Compound	Space group	System	Theory	Result
In2HgTe	No. 166	-	r2SCAN+rVV10	modulus of elasticity in shear 16 GPa; tensile modulus 42 GPa
chalcopyrite lithium indium diselenide	-	-	r²SCAN	volume 26 Å3/atom
PdAg2	P-3m1	-	revTPSS	E_form -0.1 eV/atom
GaCo3Nb2	No. 194	(10-13) surface	r²SCAN	E_surf 2.5 J m⁻²
Mn3Mg2O8	No. 12	(100) surface	r2SCAN+U	ionization energy 5.7 eV
GaNa5F8	No. 65	-	G0W0 with spin-orbit coupling	calculated band gap 11.3 eV
Th5PSe4	No. 87	-	the RPA on the volume (on r2SCAN's orbitals)	equilibrium volume V0 within the random phase approximation (RPA) 25.59 Å3/atom
Ti2GeN	P63/mmc	(10-10) surface	r²SCAN	work function Φ 3.6 eV
Ga2GeSe	No. 122	-	AMSET (on r2SCAN's bands)	electron mobility in the cell 3236.4 cm2/V·s; hole mobility (μh) of the cell's absorber 98.7 cm2/V·s
cryolite-type Na3CuF6	P21/c	-	r2SCAN+U	E_form -2.5 eV/atom
Pb3Zr5	No. 193	(11-22) surface	r²SCAN	E_surf 1.4 J m⁻²
Mn2ZnN	Cmcm	-	r²SCAN	max. atomic moment 3.16 μB; μ0M 0.00 T; spin polarization ratio at the Fermi energy (absolute value) 0.00 %; E(lowest non-FM order) − E(FM) -218 meV per magnetic atom
bismuth antimonide (BiSb)	No. 160	-	r2SCAN+rVV10	volume 33 Å3/atom
SnAl2Ga3La3O14	No. 150	-	r²SCAN	density 5.62 g/cm3; E_hull (compound itself excluded from the hull) 17 meV per atom; cohesive energy Ec 5.98 eV/atom
Mn3Nb3C	No. 109	-	r²SCAN	modulus of elasticity in shear 117 GPa; tensile modulus 279 GPa
ZnSc2O4	Fd-3m	-	r²SCAN	E_form -3.2 eV/atom